Calculated properties

Ga2Mg2O5 [P63/mmc], in the unit cell of Mg2In2O5; GGA-PBEsol; reflectance at 589 nm: 16.96 %; refractive index at 589 nm: 2.318; extinction coefficient at 589 nm: 0.396; refractive index at 193 nm: 1.901; extinction coefficient at 193 nm: 1.113
Sn4CuLiNbHf [Pmm2], in the unit cell of HfZrLiCuSn4; r²SCAN; reflectance at 589 nm: 55.70 %; refractive index at 589 nm: 3.560; extinction coefficient at 589 nm: 3.370; refractive index at 193 nm: 1.017; extinction coefficient at 193 nm: 2.603